## Ge2Sb2S5, sheet, two layers, parallel, S over a deeper S
r2SCAN+rVV10 results
electron affinity (EA): 4.79 eV

## BiSbSe3, sheet, two layers, parallel, Se over a deeper Se
r2SCAN+D3(BJ) results
remark: doubtful
electron affinity (EA): 4.91 eV

## SnSiCS, freestanding sheet, two monolayers in the same orientation, tin above tin
LAK results
remark: doubtful
electron affinity (EA): 3.30 eV

## CdCl2, sheet, two layers, turned 180°, Cl over Cl
HSE results
electron affinity (EA): 3.71 eV

## tin sulfide (SnS2), freestanding sheet
r2SCAN+rVV10 results
electron affinity (EA): 5.21 eV

## ZrAsBr, freestanding sheet, bilayer, parallel stacking, As over Br
HSE06@PBE results
remark: doubtful
electron affinity (EA): 3.21 eV

## GeBrI, freestanding sheet, 2L, θ = 180°, I atop Ge
GGA-PBE results
remark: doubtful
electron affinity (EA): 4.48 eV

## InGaS2, sheet, two layers, turned 180°, S over Ga
HSE results
remark: doubtful
electron affinity (EA): 3.87 eV

## cobalt oxide (CoO2), freestanding sheet, two monolayers stacked with a 180° twist, oxygen above oxygen
LDA+U results
electron affinity (EA): 7.69 eV

## ordered In0.5Ga0.5Te, freestanding sheet, bilayer, parallel stacking, Te over Ga
PBE0+D3(BJ)-ATM results
remark: doubtful
electron affinity (EA): 3.52 eV

## molybdenum selenide (MoSe2), freestanding sheet, two monolayers stacked with a 180° twist, selenium over hollow sites
HSE results
electron affinity (EA): 3.76 eV

## ordered In0.5Ga0.5Se0.5Te0.5, freestanding sheet, untwisted bilayer, Se facing a hollow of the other layer
r2SCAN+D3(BJ) results
remark: doubtful
electron affinity (EA): 4.51 eV

## lead iodide (PbI2), freestanding sheet, untwisted bilayer, I over a subsurface I site of the other layer
SCAN results
electron affinity (EA): 3.86 eV

## GeSb2S4, freestanding sheet
HSE results
remark: doubtful
electron affinity (EA): 4.79 eV

## SnZnTe2, sheet
PBEsol+D3 results
remark: doubtful
electron affinity (EA): 4.66 eV

## ZrSeTe, freestanding sheet
DFT-LDA results
remark: doubtful
electron affinity (EA): 5.44 eV

## AsSbSe2Te, sheet
r²SCAN results
remark: doubtful
electron affinity (EA): 4.69 eV

## InGaSSe, sheet, two layers, turned 180°, S over Ga
HSE06@PBE results
remark: doubtful
electron affinity (EA): 3.75 eV

## hafnium selenide (HfSe2), freestanding sheet, bilayer, parallel stacking, Se over Hf
GGA-PBE results
electron affinity (EA): 5.06 eV

## zirconium sulfide (ZrS2), freestanding sheet, 2L, θ = 180°, S atop Zr
rev-vdW-DF2 results
remark: doubtful
electron affinity (EA): 5.55 eV

## tungsten sulfide (WS2), freestanding sheet
PBE+D3(BJ) results
electron affinity (EA): 3.76 eV

## hafnium sulfide (HfS2), freestanding sheet, two monolayers in the same orientation, sulfur above sulfur
HSE06@PBE results
electron affinity (EA): 4.86 eV

## WSSe, freestanding sheet, 2L, θ = 180°, S atop W
GGA-PBE results
remark: doubtful
electron affinity (EA): 3.19 eV

## lead chloride (PbCl2), freestanding sheet, two monolayers in the same orientation, chlorine above chlorine
GGA-PBEsol results
electron affinity (EA): 4.38 eV